DFT results

bare (110) face of tungsten, reaction HfCp2Me2 → Hf(C5H5)2Me* + Me* (HfCp2Me2 = bis(cyclopentadienyl)dimethylhafnium) at a full inhibitor layer of butanal (bound by butanal → C4H7O* + ½ H2; 4.0 per nm²), 1.48 nm² supercell, gas pressure 10 Pa
functional: transition-state theory on optB88-vdW//r2SCAN+rVV10
remark: not checked against measurements; a product has no bond to the surface, and might desorb; from a constrained structure, not a true saddle; other bonds change too; the inhibitors move aside, over an unknown barrier; the top may be a constrained point on the way into the layer; with estimated vibrations
base-10 logarithm of the per-site net rate in s⁻¹ at 150 °C, assuming no competing reactions: 0.9
base-10 logarithm of the per-site net rate in s⁻¹ at 250 °C, assuming no competing reactions: 0.3
base-10 logarithm of the per-site net rate in s⁻¹ at 350 °C, assuming no competing reactions: -1.5

bare TiN(100), reaction [C4H9O3P]H* + RuO4 → [C4H9O3P]ORuO2(OH)* at a full inhibitor layer of butylphosphonic acid (bound by BuPO3H2 → PC4H10O3* + ½ H2; 5.6 per nm²), 1.78 nm² cell, gas at 10 Pa
functional: transition-state theory on optB88-vdW//r2SCAN+rVV10
remark: not checked against measurements; an unconfirmed saddle; its electronic state is in doubt; the adsorbed precursor is ionized, so this holds only at about one per cell; with estimated vibrations
base-10 logarithm of the per-site net rate in s⁻¹ at 150 °C, assuming no competing reactions: -8.0
base-10 logarithm of the per-site net rate in s⁻¹ at 250 °C, assuming no competing reactions: -6.6
base-10 logarithm of the per-site net rate in s⁻¹ at 350 °C, assuming no competing reactions: -5.6

amorphous HfO2 with 6.7 OH per nm², reaction O-H* + HfCp(NMe2)3 → O-Hf(C5H5)(NMe2)2* + HNMe2 (HfCp(NMe2)3 = (cyclopentadienyl)tris(dimethylamido)hafnium) at a full inhibitor layer of pyrrole (bound by pyrrole + OH* → C4H4N* + H2O; 3.3 per nm²), less one molecule per cell,, 1.19 nm² cell, gas at 10 Pa
functional: transition-state theory on rev-vdW-DF2//r2SCAN+rVV10
remark: not checked against measurements; a spectator ligand has slipped on or left its metal; an unconfirmed saddle; one patch of a glass that a learned potential made; the separated products may be too high; with estimated vibrations
base-10 logarithm of the per-site net rate in s⁻¹ at 150 °C, assuming no competing reactions: -9.9
base-10 logarithm of the per-site net rate in s⁻¹ at 250 °C, assuming no competing reactions: -9.1
base-10 logarithm of the per-site net rate in s⁻¹ at 350 °C, assuming no competing reactions: -8.8

amorphous Al2O3 with 7.2 OH per nm², reaction W(CO)6 → W(CO)5* + CO at a full inhibitor layer of (dimethylamino)trimethylsilane (bound by SiMe3(NMe2) + H* → SiC3H9* + C2H7N; 2.7 per nm²), 1.11 nm² cell, gas at 10 Pa
functional: transition-state theory on optB88-vdW//r2SCAN+rVV10
remark: not checked against measurements; one patch of a glass that a learned potential made; the slab has a lower form; with estimated vibrations
base-10 logarithm of the per-site net rate in s⁻¹ at 150 °C, assuming no competing reactions: -26.9
base-10 logarithm of the per-site net rate in s⁻¹ at 250 °C, assuming no competing reactions: -21.9
base-10 logarithm of the per-site net rate in s⁻¹ at 350 °C, assuming no competing reactions: -18.4

a-SiO₂ slab with 4.1 surface OH per nm², reaction O-H* + Hf(NMe2)4 → O-Hf(NMe2)3* + HNMe2 (Hf(NMe2)4 = tetrakis(dimethylamido)hafnium) at a full inhibitor layer of tris(dimethylamino)(methyl)silane (bound by SiMe(NMe2)3 + H* → SiC5H15N2* + C2H7N; 1.4 per nm²), less one molecule per cell,, 1.45 nm² supercell, gas pressure 10 Pa
functional: transition-state theory on rev-vdW-DF2//r2SCAN+rVV10
remark: not checked against measurements; an upper limit; one patch of a glass that a learned potential made; other bonds change too; the slab has a lower form; with estimated vibrations
base-10 logarithm of the per-site net rate in s⁻¹ at 150 °C, assuming no competing reactions: 4.1
base-10 logarithm of the per-site net rate in s⁻¹ at 250 °C, assuming no competing reactions: 4.1
base-10 logarithm of the per-site net rate in s⁻¹ at 350 °C, assuming no competing reactions: 4.0

a-Si₃N₄ with an areal density of 4.3 per nm² for NH₂ and 4.3 per nm² for NH, reaction NH2* + PhCOOH → C7H5O2* + NH3 (PhCOOH = benzoic acid), 1.16 nm² supercell, gas pressure 10 Pa
functional: transition-state theory on HSE06-D3(BJ)//r2SCAN+rVV10
remark: r2SCAN+rVV10 missed its lab check on sticking probabilities; its edge-sharing tetrahedra may be unusually reactive; one patch of a glass that a learned potential made; the slab has a lower form
base-10 logarithm of the per-site net rate in s⁻¹ at 150 °C, assuming no competing reactions: 0.7
base-10 logarithm of the per-site net rate in s⁻¹ at 250 °C, assuming no competing reactions: 0.6
base-10 logarithm of the per-site net rate in s⁻¹ at 350 °C, assuming no competing reactions: 0.3
base-10 logarithm of the per-site net rate in s⁻¹ at 450 °C, assuming no competing reactions: 0.1

bare (0001) face of ruthenium, reaction Hf(NMe2)4 → C8H23HfN4* + H* (by C-H scission; Hf(NMe2)4 = tetrakis(dimethylamido)hafnium) at a full inhibitor layer of 2,2,6,6-tetramethyl-3,5-heptanedione (enol) (bound by Hthd → C11H19O2* + ½ H2; 1.9 per nm²), less one molecule per cell,, 1.57 nm² supercell, gas pressure 10 Pa
functional: transition-state theory on r2SCAN+rVV10
remark: not checked against measurements; assumes that the H is carried off; with estimated vibrations
base-10 logarithm of the per-site net rate in s⁻¹ at 150 °C, assuming no competing reactions: 4.0
base-10 logarithm of the per-site net rate in s⁻¹ at 250 °C, assuming no competing reactions: 2.4
base-10 logarithm of the per-site net rate in s⁻¹ at 350 °C, assuming no competing reactions: 0.9

bare Mo(110), reaction [C4H9O3P]H* + Ru(EtCp)2 → [C4H9O3P]Ru(EtCp)* + EtCpH (Ru(EtCp)2 = bis(ethylcyclopentadienyl)ruthenium) at a full inhibitor layer of butylphosphonic acid (bound by BuPO3H2 → PC4H10O3* + ½ H2; 5.9 per nm²), 1.54 nm² cell, gas at 10 Pa
functional: transition-state theory on optB88-vdW//r2SCAN+rVV10
remark: not checked against measurements; a structure isn't fully relaxed; from a constrained structure, not a true saddle; the final products' energy is unknown; with estimated vibrations
base-10 logarithm of the per-site net rate in s⁻¹ at 150 °C, assuming no competing reactions: -85.6
base-10 logarithm of the per-site net rate in s⁻¹ at 250 °C, assuming no competing reactions: -69.5
base-10 logarithm of the per-site net rate in s⁻¹ at 350 °C, assuming no competing reactions: -58.6